DFT results

DFT (LDA) run on ZrTe2 (space group C2/m) finished: DOS within ~0.2 eV of EF = 0.325 states/eV per atom
DFT-r2SCAN run on NiAs-type SnIr, biaxial ε∥ = +1%, (11-20) plane finished: DOS within ~0.2 eV of EF = 0.361 states/eV per atom, average Fermi velocity = 8.422 10⁵ m/s, energy difference ΔE with respect to the unstrained lattice = 2.500 meV per atom, average in-plane stress (tensile positive) = 2.018 GPa
revTPSS run on Ni2ZrSc (space group Amm2) finished: DOS within ~0.2 eV of EF = 0.714 states/eV per atom, average Fermi velocity = 3.203 10⁵ m/s
WC run on Ti5Te (space group Cmmm), at 16 GPa finished: DOS within ~0.2 eV of EF = 1.292 states/eV per atom
WC run on CuV5 (space group Cmmm) finished: DOS within ~0.2 eV of EF = 1.054 states/eV per atom
DFT-r2SCAN run on Ba2AgGa (space group R3m) finished: DOS within ~0.2 eV of EF = 0.685 states/eV per atom
vdW-DF3-opt2 run on SnInCu (space group P21/m) finished: DOS within ~0.2 eV of EF = 0.311 states/eV per atom
WC run on InK5O2S (space group P4/mmm) finished: DOS within ~0.2 eV of EF = 0.284 states/eV per atom
DFT-r2SCAN run on V2TaGe6 (space group C222), constrained to the TaNb2Ge6 lattice finished: DOS within ~0.2 eV of EF = 0.504 states/eV per atom
optB88-vdW run on Hf3IrAl3Si2 (space group P-62m) finished: DOS within ~0.2 eV of EF = 0.723 states/eV per atom
DFT-PBEsol run on Hf4N (space group Pm-3m) finished: DOS within ~0.2 eV of EF = 0.850 states/eV per atom
MS-B86bl run on PbVO2 (space group R-3m), uniaxial strain ε = +3% along [1-100] finished: DOS within ~0.2 eV of EF = 0.492 states/eV per atom, average Fermi velocity = 3.292 10⁵ m/s, spin polarisation in the vicinity of the Fermi level = 85.19 %, maximum spin magnetic moment on a single atom = 1.770 μ_B
LAK run on Al5Ag4Ni (space group P4/mmm) finished: DOS within ~0.2 eV of EF = 0.278 states/eV per atom
DFT-HSE06 run on Ag3Sc2Mg2 (space group R-3m), constrained to the Mg2Sc2Pt3 lattice finished: DOS within ~0.2 eV of EF = 0.393 states/eV per atom
DFT (LDA) run on ZnZr3 (space group Pm-3m) finished: DOS within ~0.2 eV of EF = 0.871 states/eV per atom
DFT-HSE06 run on Ti3W2Ta4 (space group P-3m1) finished: DOS within ~0.2 eV of EF = 1.047 states/eV per atom